| Crystal | Symmetry | System | Functional | Remark | Result |
|---|---|---|---|---|---|
| amorphous Si2N2O with 1.7 NH2, 3.4 OH and 3.4 NH per nm² | - | etch step (*NH)2(*O)Si(OH) + H2O(g) → (*NH)(*O)Si(OH)2 + *NH2 (H2O breaking the Si-N back bond), at the Si that starts bonded to O at 1.62, O at 1.66, N at 1.70 and N at 1.73 Å, whose 1.73 Å bond breaks, 1.18 nm² cell | r2SCAN+rVV10 | not checked against measurements; its edge-sharing tetrahedra may be unusually reactive; one patch of a glass that a learned potential made; one site of one small amorphous model; the surface is metastable, as it has a lower form | reaction energy (from the separated reactants to the product) -0.96 eV |
| loss of one H atom from adsorbed SiHI3 to the surface, forming SiI3* and H*, on Si-terminated WSi2(112) in the tetragonal phase | - | - | RPBE//rev-vdW-DF2 | further bonds break past the saddle | energy of the transition state relative to the gas-phase reactant 0.57 eV |
| AlN with 16.7% cation-site Er doping in the layered-hexagonal (h-BN-type) phase, layers held planar | - | stress-free, Al40Er8N48 SQS supercell, one configuration | r2SCAN+rVV10 | - | effective coordination number of Al 4.3; mean bond length of Al 1.958 Å; effective coordination number of Er 4.9; mean bond length of Er 2.202 Å; effective coordination number of N 4.2; mean bond length of N 1.980 Å |
| (101) face of alpha-cristobalite (SiO2) bearing 4.9 NH2 groups per square nanometer | - | surface N atom (bonded to 2 H and Si, and to Hf of the adsorbate; donating an H bond to N; 0.4 Å below the adsorbate-free surface's top heavy atom) beside the adsorbed product of the step N-H* + Hf(NEtMe)4 → N-Hf(NEtMe)3* + HNEtMe, areal coverage of 0.61 per square nanometer | PBEsol ΔSCF on r2SCAN+rVV10 geometries | its lab check passed, but had no case like this; one of several forms of this termination; the surface is metastable, as it has a lower form; the product may have lower forms | core-level N 1s binding energy (from the vacuum level of the adsorbate-free surface, calibrated to one measured line) 403.21 eV |
| hydrogen ion (proton) bound to O at the 180° ferroelectric domain wall on (010) in polar orthorhombic (Pca2₁) HfO2 | - | with the tetragonal pattern reversed and the polar layers in register, which is locally Pbca, charge +1, defect at (0.25, 0.75, 0.25) of the non-polar parent's cell, 3-fold O site, one defect per 53 Å² of wall, wall moving with oxygen staying in its cation tetrahedron | r2SCAN on r2SCAN+rVV10 geometries | not checked against measurements; a lower path may be missing; uncorrected for its images' field, which can attract the wall | barrier for the wall to step through the defect (easier direction) 2.513 eV; barrier for the wall to step through the defect (harder direction) 2.559 eV; highest overall climb for the wall to pass the defect (easier direction) 2.544 eV; highest overall climb for the wall to pass the defect (harder direction) 2.559 eV |
| reaction SiCl2F2* → SiCl2F* + F* on Ru/Si-terminated CsCl-type RuSi(110) | - | - | r2SCAN+rVV10//rev-vdW-DF2 | the same calculation in rev-vdW-DF2 missed its lab check; DFT didn't follow the whole path | activation barrier from the adsorbed reactant 0.96 eV; energy of the transition state relative to the gas-phase reactant 0.54 eV |
| ordered In0.125Al0.875N | Cm, #8 | substitutional calcium impurity at the indium site, alloy with an ordered atomic arrangement | DD-RSH-CAM | - | distance from the Ca atom to its nearest neighbour, N (charge -1) 2.17 Å; displacement of the Ca atom from the lattice site (charge -1) 0.02 Å |
| dissociation of adsorbed Al(CH3)I into adsorbed AlI and CH3 on the Al-terminated Al3Ti(110) surface | - | - | rev-vdW-DF2 | this method puts whole depositions too far uphill | reaction energy (each species adsorbed separately) 0.51 eV |
| gaseous CH3CHCHCCH | - | 10 Pa in 100 Pa of N2 | unimolecular rate theory on ωB97M(2)//PBE0-D3(BJ) | the same calculation in ωB97M-V missed its lab check on main-group rates; faster routes may be missing | log10 of an upper bound on the total one-step unimolecular decomposition rate in s⁻¹ (100 °C) -32.7; log10 of an upper bound on the total one-step unimolecular decomposition rate in s⁻¹ (200 °C) -22.3; log10 of an upper bound on the total one-step unimolecular decomposition rate in s⁻¹ (300 °C) -15.5; log10 of an upper bound on the total one-step unimolecular decomposition rate in s⁻¹ (400 °C) -10.6; temperature at which an upper bound on the total one-step unimolecular decomposition rate reaches 0.01 s⁻¹ 705 °C |
| a-Si3N4 surface bearing 4.3 NH2 groups and 4.3 NH groups per nm² | - | HfCl4 adsorbed on a full inhibitor layer of 1,2,4-triazole (bound by triazole + NH2* → C2H2N3* + NH3; 3.4 per nm²), less one molecule per cell,, in-plane cell area 1.16 nm² | transition-state theory on optB88-vdW//r2SCAN+rVV10 | not checked against measurements; one patch of a glass that a learned potential made; the slab has a lower form; with estimated vibrations | Arrhenius activation energy of molecular desorption (250 °C) 2.01 eV; log10 of the rate constant of molecular desorption in s⁻¹ (150 °C) -7.1; log10 of the rate constant of molecular desorption in s⁻¹ (250 °C) -2.5; log10 of the rate constant of molecular desorption in s⁻¹ (350 °C) 0.6 |
| amorphous In-Ga oxide (In:Ga = 3:1) | - | In atom (bonded to 6 O; 3.17 Å from the defect) at interstitial H (charge +1; as a hydroxyl; nearest metals In at 2.6 Å, In at 2.7 Å, In at 2.8 Å, In at 2.9 Å and In at 3.0 Å) | LAK on r2SCAN geometries | such values missed their lab check, which had only other elements; a learned potential made the glass; includes a lasting rearrangement of the glass | quadrupole coupling C_Q of ¹¹⁵In 172 MHz |
| C ingress at the Si-terminated (111) face of CoSi2 | - | 2.0 C atoms/nm², from the lowest-energy site within 2.58 Å below the surface to the lowest-energy site at a depth of 2.58–5.16 Å | r2SCAN+rVV10 + harmonic transition-state theory on rescaled rev-vdW-DF2 geometries and vibrations | not checked against measurements; the thin clean slab is slightly more stable with its upper planes slid; the saddle leads to a state with a displaced host atom | log10 of the rate constant in s⁻¹ (200 °C) -5.5; log10 of the rate constant in s⁻¹ (300 °C) -2.3; log10 of the rate constant in s⁻¹ (400 °C) 0.0 |